DFT results

| Compound | System | Functional | Remark | 2D density of Zr(film)···W(electrode) close contacts [per nm²] | min. contact length (film Zr to electrode W) [Å] | Average length of interfacial contacts between Zr atoms of the film and W atoms of the electrode [Å] | 2D density of Hf(film)···W(electrode) close contacts [per nm²] | min. contact length (film Hf to electrode W) [Å] | Average length of interfacial contacts between Hf atoms of the film and W atoms of the electrode [Å] |
|---|---|---|---|---|---|---|---|---|---|
| orthorhombic (Pca2_1) Hf0.5Zr0.5O2(001) ferroelectric capacitor with W(110) electrodes at zero bias | 8 cation planes thick, ordered alloy, bcc W strained to fit the film, abrupt single-domain model, polarization counted from cubic fluorite, with 1/2 O removed and 1/2 F added for each outermost cation at its top interface, polarized toward the top interface, at the interface that the polarization points toward | r²SCAN+rVV10 | not checked against measurements | 17.7 | 2.81 | 3.39 | 16.4 | 2.83 | 3.36 |